Simulation summary

triclinic Hf$_8$C$_3$N$_3$ [P-1], neutral Hf vacancy defect (VHf) (site 2 of 5), 28-atom cell, from the pure elements; LDA (remark: doubtful: it includes the strain energy of another functional's geometry); formation energy E$_f$: 3.99 eV
trigonal Ta$_5$WAl$_2$C$_4$ [P-3m1], neutral Ta vacancy defect (VTa) (site 3 of 3), 48-atom cell, from the pure elements; OFR2 (remark: doubtful: it includes the strain energy of another functional's geometry); formation energy E$_f$: 4.43 eV
rhombohedral Sc$_8$Si$_3$Te$_4$Se [R-3m], neutral Te vacancy defect (VTe) (site 1 of 2), 32-atom cell, from the pure elements; HSE (remark: doubtful: it includes the strain energy of another functional's geometry); formation energy E$_f$: 3.83 eV
ZrRhAl2 [P4/mmm], neutral Al vacancy, 32-atom cell, from the pure elements; GGA-PBEsol; formation energy E$_f$: 2.97 eV
orthorhombic Sr$_2$CuF$_6$ [Cmce], neutral Cu vacancy defect (VCu), 36-atom cell, from the pure elements; GGA-PBEsol; formation energy E$_f$: 3.24 eV
NaBa3IrO6 [R-3c], neutral Na vacancy, 44-atom cell, from the pure elements; PET-OMat-S (machine-learned potential); formation energy E$_f$: 2.25 eV
rhombohedral VZn$_3$Ga$_3$ [R-3m], neutral Zn antisite on the vanadium site (Zn$_\text{V}$), 28-atom cell, from the pure elements; r²SCAN; formation energy E$_f$: 2.75 eV
K3Cu2O4 [Cmcm], neutral H interstitial, 36-atom cell, from the pure elements; GGA-PBEsol; formation energy E$_f$: -0.57 eV